Simulation summary

(101̄1) hexagonal BaBeSi surface (P6₃/mmc, hexagonal)
functional: r²SCAN+rVV10
γ_surf: 0.89 J/m²

cubic nickel cobalt sulfide (Fd3̄m, cubic)
functional: r2SCAN
B_0: 135 GPa

tetragonal Ba₃SiTeSe₄ (I4/mcm, tetragonal)
functional: r2SCAN
formation energy: -1.75 eV per atom

triclinic La₇YBi₇IO₃₂ (P1, triclinic), NM calculation
functional: r2SCAN
formation energy: -2.11 eV per atom

(101) tetragonal VCr₂ surface (I4/mmm, tetragonal)
functional: r2SCAN
work function Φ: 3.77 eV

triclinic ReTeSe (P1̄, triclinic), hydrogen in an interstitial position (Hᵢ)
functional: r²SCAN+rVV10, against HSE06's band edges
donor energy level below the bottom of the conduction band: 0.15 eV
acceptor level above the VBM: 1.03 eV
ionization energy of the deepest defect level, measured from the nearer band edge: 0.15 eV
E_f(H_i⁺, E_F = E_VBM): 0.88 eV

Lu4Ni3Si3I (Pmm2)
functional: r2SCAN
magnetization M: 0.00 Bohr magnetons per atom

rhombohedral KCa₄P₂Br₃ (R3̄m, rhombohedral), selenium-for-bromine substitution (SeBr)
functional: r²SCAN, against HSE06's band edges
acceptor level above the VBM: 0.45 eV
ionization energy of the deepest defect level, measured from the nearer band edge: 0.45 eV

tetragonal tristrontium silicate (I4/mcm, tetragonal)
functional: r2SCAN
G-modulus: 57 GPa
Young's modulus of elasticity: 143 GPa

(213̄0) hexagonal Pd₂HfGa surface (P6₃/mmc, hexagonal)
functional: PBEsol
work function Φ: 4.28 eV

NaLiB12C2 (Imma)
functional: r2SCAN
calculated band gap: 2.08 eV

hexagonal Gd₅Pb₃ (P6₃/mcm, hexagonal)
functional: r2SCAN
B_0: 57 GPa

Ca8Ge15OsO40 (Pm)
functional: r²SCANh
V/N: 10.8 Å³/atom

(114) tetragonal LiTa₃Ru₄ surface (I4/mmm, tetragonal)
functional: r2SCAN
work function Φ: 4.59 eV

AlSi3C3N (P3m1), B on Si's site
functional: the study of a defect (r²SCAN, against HSE06's band edges)
defect formation energy at mid-gap under the most favorable growth conditions: 1.85 eV

tetragonal Zr₄TiAgIn₂ (I4/mcm, tetragonal)
functional: r2SCAN
remark: the magnetic order is undecided
magnetization M: 0.53 Bohr magnetons per atom

Mg4FeRh6P6 (Im-3m)
functional: r2SCAN
magnetization M: 0.00 Bohr magnetons per atom

triclinic Ag₁₁Hg₆Ge₆SbS₂₄ (P1, triclinic)
functional: r²SCANh
magnetization M: 0.00 Bohr magnetons per atom

Cu2SiS3 (Cmc21)
functional: r²SCAN+rVV10
formation energy: -0.56 eV per atom

Cs2ZnSi4 (Fddd)
functional: HSE06
calculated band gap: 1.80 eV

hexagonal MgNb₃O₆ (P6₃22, hexagonal)
functional: r2SCAN
V/N: 11.8 Å³/atom

orthorhombic Mn₄FeB₅ (Pnma, orthorhombic)
functional: r2SCAN
formation energy: -0.43 eV per atom

(100) monoclinic Sr₂Ca₇N₆ surface (Cm, monoclinic)
functional: r2SCAN
remark: may be polar
γ_surf: 0.72 J/m²

Gd4NiGe3O13 (P63)
functional: HSE06
calculated band gap: 4.95 eV